Computed values

ZrCuGa [P-6m2, No. 187], neutral Cu_i defect, 36-atom cell, from the pure elements; optPBE-vdW (remark: doubtful: it includes the strain energy of another functional's geometry); ΔEf 1.0 eV
Y6ScGaN8 [P2/m, No. 10], neutral V_N defect (site 1 of 4), 32-atom cell, from the pure elements; SCAN+rVV10 (remark: doubtful: it includes the strain energy of another functional's geometry); ΔEf 3.3 eV
Fe3CoNi8 [Cmmm, No. 65], neutral Fe_Ni defect (site 1 of 3), 24-atom cell, from the pure elements; PET-OMat-S (machine-learned potential); ΔEf 0.2 eV
ScNiF5 [C2/c, No. 15], neutral He_i defect, 28-atom cell, from the pure elements; HSE06 (remark: not the ground state; doubtful: it includes the strain energy of another functional's geometry); ΔEf 0.5 eV
Ga4Te2SeS, neutral V_Ga defect (site 7 of 8) in a sheet, 32-atom cell, from the pure elements; PBEsol; ΔEf 2.6 eV
In5Al3P3As5 [Pm, No. 6], neutral As_P defect (next to 3 Al and 1 In), 32-atom cell, from the pure elements; r2SCAN+D3(BJ)-ATM; ΔEf 0.1 eV
Al2B4PAs5 [Cm, No. 8], neutral V_Al defect (next to 2 As and 2 P), 36-atom cell, from the pure elements; PBEsol; ΔEf 1.0 eV
Ba3Nb2TiO9 [P-3m1, No. 164], neutral V_Ba defect (site 1 of 2), 30-atom cell, from the pure elements; PET-OMat-S (machine-learned potential); ΔEf 3.1 eV